amorphous HfO2 with 6.7 F atoms/nm², surface Hf atom (bonded to 7 O, and to Cl of the adsorbate; 3.8 Å below the adsorbate-free surface's top heavy atom) beside intact adsorbed BCl3, θ = 0.84 nm⁻² by r²SCAN+rVV10 (remark: one small patch, and a learned potential made the glass; the surface is metastable, as it has a lower form) => shortest bond length Hf-O 2.05 Å, longest bond length Hf-O 2.29 Å, bond length Hf-Cl (to the adsorbate) 3.00 Å